First-principles data

1. Nb₃Mo₄Cr in P4/mmm: r²SCAN colour CIELAB (L*) 83, colour CIELAB (a*) 1, colour CIELAB (b*) 3, colour CIELAB (C*) 4
2. ZrVPd₆ in P4/mmm: r²SCAN net magnetic moment 0.21 μB/atom
3. Sb₂Te₃ in C2/m: HSE computed band gap 0.52 eV; vs experiment: Sb2Te3 (phase not stated): band gap 0.3 eV (approximate value, p-type)
4. Cs2NaErBr6 in Fm-3m: r2SCAN+rVV10 electron density of states mass 3.5 m_e, effective density of conduction states at 300 K 1.7e+20 per cm³, distance to the next conduction band 0.00 eV, hole mass 1.8 m_e, hole density of states mass 6.9 m_e, effective density of valence states at 300 K 4.5e+20 per cm³
5. KPuVBr6 in P-31c: r2SCAN+U magnetisation 0.29 T
6. Zn3Fe8GaO16 in Pm: r2SCAN+U shifted to the HSE06 gap computed onset above band gap 0.58 eV, onset of direct absorption at 10 per μm 3.34 eV, direct absorption at 589 nm 0.46 per μm, efficiency of an ideal solar cell 0.5 μm thick by direct absorption 8.9 %
7. SrTiV₂O₈ in C2/m: r²SCAN elastic constant (C11) 80.6 GPa, elastic constant (C12) 47.2 GPa, elastic constant (C13) 29.8 GPa, elastic constant (C22) 183 GPa, elastic constant (C23) 57.1 GPa, elastic constant (C33) 115 GPa
8. Sr₂Rh₄GaGe₃ in P4̄m2: r²SCAN bulk modulus 116 GPa